Computed values

amorphous InGaZnO4 of low density (5.53 g/cm³), O atom (bonded to 1 In, 1 Ga and 1 Zn; 3.74 Å from the defect) at an O vacancy (charge +2; the missing O was bonded to 2 In, 1 Ga and 1 Zn; nearest metals Zn at 2.2 Å, In at 2.5 Å, In at 2.6 Å, Ga at 3.0 Å and Ga at 3.3 Å) by LAK on r2SCAN geometries (remark: such values missed their lab check; a learned potential made the glass; includes a lasting rearrangement of the glass) => C_Q (e²qQ/h) of ¹⁷O 5.33 MHz